Simulation summary

## CrMn2GeN (P-4m2)
r²SCAN results
Bader volume averaged over Cr sites: 11.1 Å^3
Bader volume averaged over Mn sites: 11.0 Å^3
Bader volume averaged over Ge sites: 20.9 Å^3
Bader volume averaged over N sites: 9.9 Å^3

## YScInGa (P4mm, no. 99)
r²SCAN results
Y 4d partial density of states at the Fermi level per eV per Y atom: 0.77
Sc 3d partial density of states at the Fermi level per eV per Sc atom: 0.76
In 5s partial density of states at the Fermi level per eV per In atom: 0.047
In 5p partial density of states at the Fermi level per eV per In atom: 0.21
Ga 4s partial density of states at the Fermi level per eV per Ga atom: 0.055
Ga 4p partial density of states at the Fermi level per eV per Ga atom: 0.21

## Cs2ReI2Br4 (I4/mmm, no. 139)
r2SCAN+rVV10 results
valence-band hole effective mass within the ab plane: 2.7 m_e
m_h* along c: 2.2 m_e

## Ni2MnFe3(PO4)6 (R3, no. 146)
r2SCAN+U results
remark: metallic, and in good metals electrons carry most of the heat
Pugh's ratio B/G: 2.35
speed of sound (longitudinal): 7.67 km s⁻¹
transverse elastic wave velocity v_t: 3.99 km s⁻¹
mean sound velocity v_m: 4.47 km s⁻¹
Debye characteristic temperature: 585 K
minimum lattice thermal conductivity κ_min: 1.7 W/(m K)

## LaCoIr (C2/m)
r²SCAN results
net spin moment: 0.00 μ_B/atom

## SmAuAs2 (Pnma, no. 62)
r²SCAN results
absorptive part ε_2 of the interband dielectric function averaged from 800 to 2500 nm: 18

## FePt5 (P4/mmm, no. 123)
r²SCAN results
Fe spin moment magnitude (with SOC): 3.33 Bohr magnetons
net spin magnetic moment including spin–orbit interaction: 4.33 μB per formula unit

## Sc3Rh2PdSn3 (P-62m, no. 189)
r²SCAN results
reflectance at a wavelength of 450 nm: 46 %
reflectance at a wavelength of 550 nm: 48 %
reflectance at a wavelength of 633 nm: 52 %
reflectance at a wavelength of 650 nm: 52 %

## Ti3NiPt2GaAl2 (Amm2)
r²SCAN results
magnitude of e²qQ/h at the Ga site: 17.4 MHz
highest nuclear quadrupole resonance frequency of gallium: 8.88 MHz
EFG V_zz (Al): 1.22 ×10²¹ V/m²
asymmetry parameter of the electric field gradient at Al: 0.33
magnitude of e²qQ/h at the Al site: 4.32 MHz
highest nuclear quadrupole resonance frequency of aluminum: 1.27 MHz

## C12H13N3O4 (Cc, no. 9)
r2SCAN+rVV10 results
calculated bandgap: 3.15 eV

## YMgNi (C2/m)
r²SCAN results
remark: metallic, and in good metals electrons carry most of the heat
Pugh's ratio B/G: 2.58
speed of sound (longitudinal): 4.58 km s⁻¹
transverse elastic wave velocity v_t: 2.32 km s⁻¹
mean sound velocity v_m: 2.60 km s⁻¹
Debye characteristic temperature: 282 K
minimum lattice thermal conductivity κ_min: 0.68 W/(m K)

## Hf3Fe8Al (R3m)
r²SCAN results
ρλ along the worst axis: 25.7 ×10⁻¹⁶ Ω m²
degree of transport spin polarisation: 37 %

## C12H13NO4 (P-1, no. 2)
r2SCAN+rVV10 results
C45: -0.7 GPa
C46: 3.9 GPa
C56: 2.6 GPa

## DyPdSn (Pnma, no. 62)
r²SCAN results
ρλ along the worst axis: 26.3 ×10⁻¹⁶ Ω m²

## Y4Ni3Si (Pmm2, no. 25)
r²SCAN results
CIE 1976 lightness: 81
CIE a*: -2
b*: 7
CIE 1976 a,b chroma: 8

## Na4Ni3Sb2O10 (C2/m, no. 12), Mössbauer signal from 121Sb nuclei
r²SCAN results
Sb IS vs. InSb: 6.94 mm/s
e²qQ for Sb: 4.47 mm/s
EFG V_zz (Sb): -10.2 ×10²¹ V/m²
asymmetry parameter of the electric field gradient at Sb: 0.21

## BaW2O6(TeO3) (Pnma, no. 62)
r2SCAN with spin–orbit coupling results
spin splitting of the valence band: 0.00 meV
spin-splitting parameter α of the valence band: 0.00 eV Å
conduction-band spin splitting: 0.00 meV
spin-splitting coefficient α for conduction electrons: 0.00 eV Å

## BaCa2YPd (P4/mmm)
r²SCAN results
Bader volume averaged over Ba sites: 43.5 Å^3
Bader volume averaged over Ca sites: 20.2 Å^3
Bader volume averaged over Y sites: 44.1 Å^3
Bader volume averaged over Pd sites: 59.8 Å^3

## AuScAs2O7 (C2, no. 5)
r²SCAN results
magnitude of e²qQ/h at the As site: 92.2 MHz
highest nuclear quadrupole resonance frequency of arsenic: 51.0 MHz

## La(CN2)F (P21/m, no. 11)
r²SCAN results
hole mass 13° off [10−1]: 0.62 m_e
effective hole mass along a direction tilted 21° from the normal to the b–c plane: 1.4 m_e
hole mass along the b-axis: 3.2 m_e

## Ba2YPtO6 (Fm-3m, no. 225)
r²SCAN results
absorption cross section per unit volume of a small sphere in water from 400 to 700 nm: 2.7 μm²/μm³
absorption cross section per unit volume of a small sphere in water from 700 to 1350 nm: 3.3 μm²/μm³

## Zr3CuC (Cmcm, no. 63)
r²SCAN results
cell volume per atom: 17.2 Å³ per atom

## BaSrSnO4 (Cmcm, no. 63), Mössbauer signal from 119Sn nuclei
r²SCAN results
Sn isomer shift relative to CaSnO3 or SnO2: 0.14 mm/s
quadrupole splitting ΔE_Q of Sn: 0.65 mm/s
EFG V_zz (Sn): -7.79 ×10²¹ V/m²
asymmetry parameter of the electric field gradient at Sn: 0.01

## Se (Cc)
r2SCAN+rVV10 results
m* of holes at 3° from the normal to (001): 0.68 m_e
hole mass along the b-axis: 2.5 m_e
m* of holes at 3° from the a-axis: 2.8 m_e
experiment: Se (trigonal, P3121): hole mass = 1.4 m_e (density-of-states)

## Ti6RhPd5 (Immm)
r²SCAN results
3d orbital population per Ti atom (occupied states): 2.8
barycentre of the filled part of the Ti 3d band referenced to the Fermi energy: -1.88 eV
4d orbital population per Rh atom (occupied states): 8.3
barycentre of the filled part of the Rh 4d band referenced to the Fermi energy: -3.07 eV
4d orbital population per Pd atom (occupied states): 9.2
barycentre of the filled part of the Pd 4d band referenced to the Fermi energy: -3.89 eV

## SbAs3 (Pmm2, no. 25)
r²SCAN results
calculated bandgap: 0.00 eV

## Ag2Pb3Br8 (C2/m)
r2SCAN+rVV10 results
cell volume per atom: 32.8 Å³ per atom

## SnGeS3 (P21/c, no. 14)
r2SCAN+rVV10 shifted to the HSE06 gap results
n(589 nm) nearly ⊥ bc: 2.87
refractive index n for 589 nm light polarised at 8° to the c axis: 2.97
refractive index for 589 nm light polarised parallel to the b-axis: 3.05

## AgAsF6 (silver hexafluoroarsenate(V)) (P-31c, no. 163)
r2SCAN with spin–orbit coupling results
spin splitting of the valence band: 0.00 meV
spin-splitting parameter α of the valence band: 0.00 eV Å
conduction-band spin splitting: 0.00 meV
spin-splitting coefficient α for conduction electrons: 0.00 eV Å

## AgCoInF6 (P-31c, no. 163)
HSE results
calculated direct band gap: 3.46 eV

## CaIn8Bi6 (R-3)
r2SCAN+rVV10 results
5s orbital population per In atom (occupied states): 1.5
barycentre of the filled part of the In 5s band referenced to the Fermi energy: -4.70 eV
5p orbital population per In atom (occupied states): 1.6
6s orbital population per Bi atom (occupied states): 1.7
barycentre of the filled part of the Bi 6s band referenced to the Fermi energy: -10.97 eV
6p orbital population per Bi atom (occupied states): 3.4

## RbRh(SO4)2 (C2/m)
r²SCAN results
mean atoms-in-molecules (AIM) charge on Rb: 0.92 e
mean atoms-in-molecules (AIM) charge on Rh: 1.58 e
mean atoms-in-molecules (AIM) charge on S: 4.06 e
mean atoms-in-molecules (AIM) charge on O: -1.33 e